amorphous InGaZnO4 generated with a cooling rate of 270 K/ps, O atom (bonded to 3 In and 1 Zn at 1.97 to 2.32 Å), pristine structure from quench run 4 by LAK on r2SCAN geometries (remark: such values missed their lab check; a learned potential made the glass) → quadrupole coupling C_Q of ¹⁷O 2.10 MHz